First-principles data

- amorphous In-Ga-Zn oxide (In:Ga:Zn = 4:1:1), H atom (neighbours In at 2.06 Å (which has 5 O), In at 2.12 Å (4 O), In at 2.19 Å (4 O); nearest O at 2.71 and 2.75 Å) at an O vacancy holding one H (charge +1; as H on metal; the missing O was bonded to 3 In; nearest metals In at 2.1 Å, In at 2.2 Å, In at 2.2 Å, In at 3.0 Å and In at 3.5 Å): LAK on r2SCAN geometries (remark: such values missed their lab check, which had only other elements; a learned potential made the glass; the sign means little, as η is near 1) quadrupole coupling C_Q of ²H -0.028 MHz, field-gradient asymmetry η 0.96
- the aqueous cleavage of the Si-O bond of SiF3-OAl(OH)3⁻ (a cluster model of a silicate of Al) by HF, 3 further explicit waters, etchant at 1 mol/L, associative path: ωB97M-V/C-PCM//B3LYP-D4 (remark: this method missed its lab check; the change with temperature is unreliable; the metal has fewer neighbors than in many solids, so may react far more easily than its film; the metal may hold too few waters; forms with a further bridge, which can be much lower, were left out) log10 of the Eyring rate per bond in s⁻¹ (80 °C, 1 mol/L of etchant) 8.0
- monolayer of MoS2, then modified (S replaced by 2 O: 11.5 per nm²), recoil ejection of MoO4 from the surface, kick along the outward normal to the group MoO4 as a whole with ligands that it shared with its neighbours, which has 2 Mo-O and 3 O-Mo bonds to the surface and whose Mo lies 1.85 Å below the highest atom, 1.40 nm² cell at 0 K, one trajectory after a recoil of 24.06 eV, the departing fragment being the kicked atoms with any ligands that hung on them, less any that have broken away: r2SCAN molecular dynamics kinetic energy of the departing fragment along the normal (at 9.73 fs) 21.95 eV, kinetic energy of the departing fragment along the normal (at 20.14 fs) 18.39 eV, kinetic energy of the departing fragment along the normal (at 30.7 fs) 15.60 eV, kinetic energy of the departing fragment along the normal (at 42.78 fs) 13.52 eV, kinetic energy of the departing fragment along the normal (at 57.12 fs) 11.46 eV, kinetic energy of the departing fragment along the normal (at 69.76 fs) 9.67 eV
- C [Fd$\bar{3}$m], Ag at a substitutional site, charge +1, spin 1, about C3v symmetry, nucleus: Ag with 12 C at 1.89 to 2.59 Å, part of the defect, 1.89 Å from the atom with the most spin: HSE06 (remark: transition-metal guests' couplings missed their lab check; the orbital term is left out, and may be large) axial ¹⁰⁷Ag hyperfine coupling b (A∥ = a + 2b) 22.7 MHz
- interstitial O atom in the vicinity of the a-HfO$_{2}$/a-Al$_{2}$O$_{3}$ interface, 5.1 Å from interface 2 in a-Al$_{2}$O$_{3}$, bonded to 2 O for q = +2 and to 3 Al for q = -2: HSE06 (remark: one site in one model; the glass itself may hold the carrier; the defect moves or rebonds away from this site; its depth differs with its charge; this method missed its lab check) transition level above valence band of amorphous HfO2 (+2/0) 0.78 eV, transition level below conduction band of amorphous HfO2 (+2/0) 4.77 eV, transition level above valence band of amorphous Al2O3 (+2/0) 0.65 eV, transition level below conduction band of amorphous Al2O3 (+2/0) 4.79 eV
- HfO$_{2}$ [Pca2$_{1}$], La substitutional on Hf, charge +2, spin 3/2, about C1 symmetry, nucleus: O with 3 Hf at 2.08 to 2.30 Å and 1 O at 2.26 Å, 2.79 Å from the atom with the most spin: HSE06 (remark: a lower, rearranged state exists; the ground state is unsure; the defect's images may have set the spin's place; the electron may be partly the host's own) net p spin on the atom (in its PAW sphere) 0.417 electrons
- hexagonal La$_{2}$O$_{3}$, vacancy-Zr pair (V$_{O}$–Zr$_{La}$), charge 0, spin 1/2, on the O site with 4 La at a mean 2.39 Å, about Cs symmetry, nucleus: La with 7 O at 2.37 to 2.88 Å, 3.62 Å from the atom with the most spin, mean of 2 alike: PBEsol on HSE06 geometries (remark: hardly checked against measurements for such a metal; this charge is never the stable one; the orbital term is left out, and may be large; the isotropic part lacks core polarization) isotropic ¹³⁹La hyperfine coupling a -7.22 MHz, axial ¹³⁹La hyperfine coupling b (A∥ = a + 2b) 2.64 MHz
- silicon nitride Si-N scission by OH⁻ with N(CH₃)₄⁺ (aqueous, cluster model Si(OH)₃-NHSi(OH)₃), 3 further explicit waters, etchant at 1 mol/L, its parts already together, associative path: r2SCAN-D4/SMD//B3LYP-D4 (remark: this method missed its lab check) Gibbs energy of the reactant complex relative to the separated reactants (25 °C) -34.9 kJ/mol, Gibbs energy of the first transition state relative to the separated reactants (Si-O forms and H transfer, 25 °C) 9.5 kJ/mol, Gibbs energy of the first intermediate relative to the separated reactants (adduct, 25 °C) 0.3 kJ/mol, Gibbs energy of the second transition state relative to the separated reactants (H transfer, 25 °C) 13.5 kJ/mol, Gibbs energy of the second intermediate relative to the separated reactants (adduct, 25 °C) -29.3 kJ/mol, Gibbs energy of the third transition state relative to the separated reactants (Si-N breaks, 25 °C) -23.0 kJ/mol
- step (CH$_{3}$)$_{3}$CNH$_{2}$* → CH$_{3}$C(CH$_{2}$)(CH$_{3}$)NH$_{2}$* + H* on TMM-precovered Ru(0001) (2.9 TMM/nm²), 1.02 nm² cell, tmm: trimethylenemethane: rev-vdW-DF2 (remark: this method missed its lab check on clean surfaces' barriers) activation barrier from the adsorbed reactant 0.94 eV, energy of the transition state relative to the gas-phase reactant 0.56 eV
- Ni at the Σ13 (431)[$\bar{1}$11] STGB in fcc Cu, one segregated atom for every 0.98 nm² of boundary: RPBE (remark: the same calculation in r2SCAN missed its lab check) segregation energy from a substitutional site in bulk Cu (negative if bound) (most stable site) 0.02 eV
- theta-Al$_{2}$O$_{3}$ [C2/m], H-Hf pair (H$_{i}$–Hf$_{Al}$), global-minimum configuration found for each charge state: HSE06 (remark: the supercell may bias an open shell's anisotropy; not checked against measurements) change in formation energy at a hydrostatic volume change of -1.5% (charge -1, Fermi level at the valence band top) 301 meV, change in formation energy at a hydrostatic volume change of +1.5% (charge -1, Fermi level at the valence band top) -291 meV, change in formation energy at -2% biaxial strain in the (001) plane (charge -1, Fermi level at the valence band top) 566 meV, change in formation energy at +2% biaxial strain in the (001) plane (charge -1, Fermi level at the valence band top) -513 meV, change in formation energy at -1% strain under uniaxial stress along [100] (charge -1, Fermi level at the valence band top) 58 meV, change in formation energy at +1% strain under uniaxial stress along [100] (charge -1, Fermi level at the valence band top) -52 meV
- •N≡Ga3 dangling bond with an added H, near the interface of Si$_{3}$N$_{4}$ on polar-face GaN, 1.0 Å deep in GaN, interface 2, N-face (000$\bar{1}$) GaN/Si$_{3}$N$_{4}$: HSE06 (remark: one site in one model; the defect moves or rebonds away from this site; a lower structure may be missing; not checked against measurements) binding energy (positive if bound) relative to a free H atom (Fermi level at mid-gap of GaN) 3.51 eV, binding energy (positive if bound) relative to a free H atom (Fermi level at the CBM of GaN) 1.90 eV
- Sr,Ta-codoped polar orthorhombic ZrO$_{2}$ (Pca2₁) with 3.12% Sr and 6.25% Ta on the cation sites, no applied stress, one quasirandom Zr$_{29}$Ta$_{2}$SrO$_{64}$ supercell, single-domain homogeneous reversal by way of the T phase (P4_2/nmc): HSE06 on r2SCAN+rVV10 geometries calculated band gap (at the transition state) 5.4 eV
- low-cristobalite SiO$_{2}$(101) carrying 4.9 single (Q³) SiOH groups per 100 Å², reaction O-SiH2(NHtBu)* + MeOH → O-SiH2(OMe)* + tBuNH2 (co-reactant's ligand exchange; following O-H* + SiH2(NHtBu)2 → O-SiH2(NHtBu)* + tBuNH2; the grafted Si is bonded to one O of the surface), calculated in a cell of 1.63 square nanometers: rev-vdW-DF2//r2SCAN+rVV10 (remark: not checked against measurements) adsorption energy before reaction (negative if bound) -0.81 eV, reaction energy (from the separated reactants to the separated products) -0.11 eV, reaction energy (from the separated reactants to the separated products, at the best site found) -0.24 eV
- polar Pca2₁ phase of Hf$_{0.5}$Zr$_{0.5}$O$_{2}$ with 6.25 cat.% Sr and compensating vacancies on 3.12% of O sites, film orientation (001), +2% biaxial strain, Hf$_{15}$Zr$_{15}$Sr$_{2}$O$_{62}$ simulation cell, one quasi-random structure: LDA (remark: not checked against measurements) calculated band gap (counting any defect levels) 3.4 eV
- a-InGaZnO$_{4}$ model prepared by cooling at 270 K/ps, O atom (of a hydroxyl; neighbours Zn at 2.09 Å (which has 4 O), In at 2.28 Å (6 O), In at 2.52 Å (6 O); H at 0.977 Å; 0.98 Å from the defect) at interstitial H (charge +1; as a hydroxyl; nearest metals Zn at 2.4 Å, Zn at 2.6 Å, In at 2.7 Å, Ga at 3.0 Å and In at 3.0 Å), broadened by 1 eV, energy scale aligned to the experimental peak of ZnO: r2SCAN with half a core hole (remark: such values missed their lab check; a learned potential made the glass; includes a lasting rearrangement of the glass) onset of the O K-edge absorption (where the cross-section reaches 0.25 Mb) 532.58 eV, centroid of the O K-edge absorption (over 528 to 548 eV) 539.60 eV, peak energy of the O K-edge absorption (1st of 2 peaks) 540.0 eV, peak energy of the O K-edge absorption (2nd of 2 peaks) 544.3 eV
- Pt2Si [I4/mmm], free-standing 0.33 nm thick (101) film, 3 atomic layers, both faces Pt-terminated and cut 0.82 Å above the next Si layer: PBEsol on rescaled r2SCAN geometries (remark: this method missed its lab check on elements' work functions) work function 5.35 eV
- non-crystalline Al$_{2}$O$_{3}$ layer over a non-crystalline In$_{3}$GaZn$_{2}$O$_{8}$ underlayer, O atom (bonded to 1 H at 0.98 Å, 1 Ga at 1.97 Å, 1 Zn at 2.02 Å and 1 In at 2.42 Å; bonded to the added H; 1.6 Å into the amorphous In3GaZn2O8 from the interface) at an In vacancy with added H (charge +1; spin moment 1 μB; 1.6 Å into the amorphous In3GaZn2O8 from the interface) in a stack: PBEsol ΔSCF on HSE06 geometries (remark: atoms' shifts narrowly missed their lab check; one small model of the interface; the mean of any spin-split line; the passivant doesn't stay bonded at the defect) core-level O 1s binding-energy shift (relative to the same atom without the defect) 2.08 eV
- TiBr$_{2}$Cl$_{2}$ + HCl → TiBrCl$_{3}$ + HBr (gas-phase protonolysis): CCSD(T)//ωB97X-D3(BJ) (remark: the same calculation in ωB97M-V missed its lab check on transition metals' reaction enthalpies) reaction enthalpy at 298 K 3.5 kJ/mol
- S/Ir(111) (single adatom): RPBE (remark: the same calculation in r2SCAN+rVV10 missed its lab check on barriers) hopping diffusion barrier in the easiest direction 0.642 eV
- H-terminated Si(100)-(2×1) with one H per dimer atom, reaction Si-H* + SiH3(NiPr2) → Si-NiPr2* + SiH4 (ligand's swap with surface hydrogen), calculated in a cell of 1.18 square nanometers: rev-vdW-DF2//r2SCAN+rVV10 (remark: not checked against measurements) adsorption energy before reaction (negative if bound) -0.49 eV, reaction energy (from the separated reactants to the separated products) 0.32 eV, reaction energy (from the separated reactants to the separated products, at the best site found) -0.35 eV, reaction energy (from the separated reactants to the adsorbed products, before desorption) 0.10 eV, desorption energy of the gaseous product 0.22 eV
- HfO$_{2}$/SiO$_{2}$/Si$_{0.5}$Ge$_{0.5}$(001) (channel strained to Si), Si atom (bonded to 1 H at 1.63 Å, 3 Ge at 2.36 to 2.53 Å and 1 Si at 2.37 Å; bonded to the added H; 6.2 Å into the Si0.5Ge0.5 from the Si0.5Ge0.5/SiO2 interface at the channel's upper face) at interstitial H (charge -1; 7.2 Å into the Si0.5Ge0.5 from the Si0.5Ge0.5/SiO2 interface at the channel's upper face) in a stack: r2SCAN ΔSCF on HSE06 geometries (remark: atoms' shifts narrowly missed their lab check; one small model of the interface; the alloy is an ordered stand-in; the frozen core made Si's shifts 12% too large in test molecules) core-level Si 2p binding-energy shift (relative to the mean line inside the Si0.5Ge0.5 without the defect) -0.40 eV
- aqueous cleavage of the Si-Si bond of SiF-Si at a corner of a ten-atom cage cut from silicon and capped with H, as on a (111) face (a cluster model of silicon) by water (helped by H3PO4), 3 added explicit waters, c(etchant) = 1 mol/L, along the associative path: ωB97M-V/SMD//B3LYP-D4 (remark: this method missed its lab check) electronic energy of the reactant complex relative to the separated reactants -33.0 kJ/mol, electronic energy of the first transition state relative to the separated reactants (Si-O forms) 24.2 kJ/mol, electronic energy of the intermediate relative to the separated reactants (adduct) 17.6 kJ/mol, electronic energy of the second transition state relative to the separated reactants (Si-Si breaks and 2 H transfers) 55.7 kJ/mol, electronic energy of the product complex relative to the separated reactants -103.7 kJ/mol
- amorphous HfO$_{2}$ layer between (001)-oriented Ti$_{3}$AlC electrodes, C atom (bonded to 5 Ti at 2.04 to 2.10 Å; 2.1 Å from the defect's centre; 1.9 Å into the electrode from the electrode's outer plane) at a Ti vacancy (in the electrode's outer plane) in a stack: r2SCAN (remark: one small model of the interface; the stack's own moments are left out) Bader charge of C (ground state) -2.08 e
- zircon-type HfSiO$_{4}$, vacancy-Si pair (V$_{Hf}$–Si$_{Hf}$), charge 0, spin 1, about C1 symmetry, nucleus: Si with 4 O at 1.60 to 1.70 Å, 4.42 Å from the atom with the most spin: r2SCAN on HSE06 geometries net spin on the atom (in its Voronoi cell) -0.010 electrons
- Ru on W's site beside an adatom of H in free-standing monolayer 2H-WS2: r2SCAN+rVV10 (remark: such values missed their lab check) transition level above valence band (+1/0) 0.82 eV, transition level below conduction band (+1/0) 1.15 eV, transition level relative to the vacuum level (+1/0) -5.13 eV, transition level above valence band (0/-1) 1.71 eV, transition level below conduction band (0/-1) 0.26 eV, transition level relative to the vacuum level (0/-1) -4.24 eV
- β-Ga$_{2}$O$_{3}$:Lu (C2/m) with [Lu] = 1.6×10²¹ cm⁻³ (4.17% of the Ga sites), neutral impurity under periodic boundary conditions, site surrounded by 6 O, site-symmetry group m (C$_{s}$), cell held at the undoped r2SCAN lattice, without spin-orbit coupling: TASK on r2SCAN geometries (remark: not checked against measurements) shift of the valence band edge on doping (aligned at the host's cores) -0.026 eV, spectral weight kept by the valence band edge 97 %, share of the valence band edge on Lu 0.2 %, shift of the conduction band edge on doping (aligned at the host's cores) 0.131 eV, spectral weight kept by the conduction band edge 96 %, share of the conduction band edge on Lu 0.9 %
- near-surface H out-diffusion in Mo(100), least strongly bound atom of the H adlayer (15.1 nm⁻², 12 per cell), from its lowest-energy site within 2.15 Å below the surface to its lowest-energy adsorption site, other adatoms remaining on the surface: RPBE on rescaled rev-vdW-DF2 geometries (remark: not checked against measurements) overall barrier (without zero-point energy) 0.16 eV
- Si0.5Ge0.5(100)-(2×1), with one H on each dimer atom, etch step (*Ge)(*Si)GeF2 + HF(g) + H2O(g) → (*Ge)GeF3 + *SiH + H2O(g) (HF breaking the Ge-Si back bond, with H2O as the proton's relay; once the site has reacted with 1 HF), at the Ge that starts bonded to F at 1.75, F at 1.77, Si at 2.39 and Ge at 2.43 Å, whose 2.39 Å bond breaks, 1.22 nm² cell: HSE06-D3(BJ)//r2SCAN+rVV10 (remark: r2SCAN+rVV10 missed its lab check on barriers; a lower path may exist; one random arrangement of the alloy) activation barrier (from the adsorbed state) 2.09 eV, transition-state energy (relative to the separated reactants) 1.18 eV, reverse barrier (from the adsorbed products) 1.47 eV
- Ti [P63/mmc], S trapped at a vacancy, S next to 10 Ti: r2SCAN+rVV10 on rescaled r2SCAN geometries (remark: not checked against measurements) binding energy of interstitial S to the vacancy (positive if they attract, without zero-point energy) 1.60 eV, binding energy of interstitial S to the vacancy (positive if they attract, with zero-point energy from r2SCAN) 1.63 eV
- Y diffusion along the Rh(111)/Al-terminated α-Al$_{2}$O$_{3}$(0001) coincidence interface, 3:1 surface unit cells, twist angle 30°, in-plane strain in Al$_{2}$O$_{3}$ of -2.2% and -2.2%: RPBE (remark: the same calculation in r2SCAN missed its lab check; an idealized interface; the cell's two interfaces act on each other across the thin layer) segregation energy from its most stable site in bulk Rh (negative if bound) -2.05 eV
- aqueous conversion of [Co(C3H4N2)3(H2O)3]²⁺ (octahedral, quartet, ligand bound by 3 ring N, protonated at ring N ×3) to [Co(C3H4N2)3(H2O)2]²⁺ (trigonal bipyramidal, quartet, ligand bound by 3 ring N, protonated at ring N ×3), balanced by liquid water; ligand, in any protonation state: imidazole: r2SCAN-D4/SMD//B3LYP-D4 with no outer waters (remark: not checked against measurements) standard Gibbs energy change at 25 °C 0.3 kJ/mol